DFT results

At the DFT-LDA level, orthorhombic LaAgAu$_3$ [Imm2] (remark: doubtful: it includes the strain energy of another functional's geometry) shows a mixing enthalpy with respect to I4/mmm LaAu$_4$ and I4/mmm LaAg$_4$ of -23.30 meV atom⁻¹.